First-principles data

A neutral oxygen-site vacancy (site 1 of 6) in HfSc6MgO12 (#5) (40-atom cell, μi = μi(pure element)) was studied in DFT-r2SCAN, where its defect formation energy equals 6.80 eV.
A neutral germanium-site vacancy in Al3CuZr3Ge2 (#189) (supercell size: 27 atoms) was studied in DFT-HSE06, where its density of states within about 0.4 eV of the Fermi level equals 0.406 states/eV per atom.
Within DFT-HSE06, a (10-11) thin film of In2Ti3 (thickness ≈ 8 Å, indexed as {411} in the underlying cubic cell) is found to have a net moment of 0.72 μB/atom.
Pt2HfMgSb2 (#122) was studied in PET-OMAD-S (machine-learned potential), where its elastic constant C44 equals 53.97 GPa, its Poisson's ratio (Hill average) equals 0.318, its longitudinal speed of sound in a polycrystal equals 3.889 km/s, its transverse speed of sound in a polycrystal equals 2.009 km/s and its elastic Debye temperature equals 242.8 K.